r²SCAN+D4 run on tetragonal ZnAl2GeN4 (space group I-42m) finished: net spin moment = 0.00 Bohr magnetons per atom
AMSET without the carriers' screening of phonons (r²SCAN's bands fitted to HSE06's, with spin-orbit coupling) run on tetragonal CuGa2AsTe2 (space group I-4m2) finished: polar optical phonon (POP) fraction of intrinsic electron scattering at 300 K = 91 %, n-type power factor anisotropy at 300 K (AMSET, best-axis peak over worst-axis value at the same doping) = 1.3, maximum n-type power factor along the best axis at 300 K (AMSET) = 21.6 μW/(cm K²), n-type electrical conductivity from AMSET at a carrier density of 10¹⁹ cm⁻³ and T = 300 K = 1245 S/cm, μ_n from AMSET at 300 K and 10¹⁹ electrons/cm³ = 777 cm² V⁻¹ s⁻¹
r2SCAN run on orthorhombic PrRu2SiC (space group Cmcm) finished: electrical resistivity of a square nanowire 8 nm wide at 300 K (r2SCAN, with any SOC correction) = 38.1 μΩ cm, r2SCAN Drude scattering time τ of electrons at 300 K, including any SOC correction = 11.5 fs, phonon-limited resistivity at 77 K from the Ziman formula (r2SCAN, including any spin-orbit correction) = 4.90 μΩ cm, r2SCAN plasma frequency = 3.37 eV, temperature coefficient of the phonon-limited resistivity at 300 K (r2SCAN, with any spin-orbit correction) = 0.394 % per K, resistivity anisotropy ρ_max/ρ_min (r2SCAN, with any spin-orbit correction) = 2.36
r2SCAN run on rhombohedral MgSO3 (space group R-3) finished: phonon thermal conductivity κ_ph in the direction where it is highest, from the Boltzmann equation with r2SCAN at 300 K = 5.16 W/m-K
Boltzmann equation in the hybrid HSE06 run on chalcopyrite LiGaTe2 finished: coherence fraction κ_C/κ_L at 300 K (HSE06, BTE) = 1.28 %, ratio of largest to smallest principal lattice thermal conductivity at 300 K from the phonon Boltzmann equation at the HSE06 level = 1.42, smallest eigenvalue of κ_lat (HSE06, phonon BTE, T = 300 K) = 5.95 W/m-K, HSE06-BTE average phonon linewidth normalized by frequency at 300 K = 1.08 %, directionally averaged HSE06 κ_L at 300 K = 6.8 W/m-K
r²SCAN+rVV10 run on rhombohedral CrGeSe3 (space group R-3) finished: average volume per atom = 22.6 Å³ per atom
r²SCAN's bands fitted to HSE06's (with spin-orbit coupling) run on orthorhombic CdGaSbTe (space group Pmn2_1), temperature: 300, bands: hse06, carriers: electrons, doping: 19 finished: HSE06+SOC band gap of the bands used = 0.86 eV
r²SCAN+rVV10 run on monoclinic Mo5Cr11 (space group Pm) finished: net spin moment = 0.01 Bohr magnetons per atom
r2SCAN run on orthorhombic SmPdGa (space group Pnma) finished: incompressibility = 97 GPa
derived from AMSET without the carriers' screening of phonons (r²SCAN's bands fitted to HSE06's, with spin-orbit coupling), and from the phonons' Boltzmann equation (r²SCAN+rVV10) run on orthorhombic Cs2PtS2 (space group Immm) finished: peak n-type ZT at 600 K with the lattice thermal conductivity scaled from 300 K = 0.26
r2SCAN run on rhombohedral Lu3Pt4 (space group R-3) finished: average volume per atom = 19.3 Å³ per atom
Boltzmann equation in r²SCAN, with Mo's mass set to 183.8 run on wurtzite-derived Zn3MoN4, temperature: 300, grain: 20, mass of: Mo, mass: 183.8 finished: off-diagonal share of the phonon thermal conductivity at 300 K from r2SCAN Boltzmann transport with one atomic species assigned a different mass = 1.00 %, Γ_4ph/Γ_total of heat-carrying phonons at 300 K (r2SCAN, BTE, mass of one element changed) = 8.0 %, κ-weighted median phonon MFP at 300 K with mass substitution on one element (Boltzmann transport, r2SCAN meta-GGA) = 203.6 nm, κ_ph,a (300 K, r2SCAN BTE, modified mass for one atomic species) = 35.27 W/m-K, b-axis lattice thermal conductivity at 300 K (BTE, r2SCAN) with the atomic mass of one element changed = 32.00 W/m-K, κ_ph ∥ c (300 K, phonon BTE, DFT-r2SCAN, modified mass for one element) = 39.01 W/m-K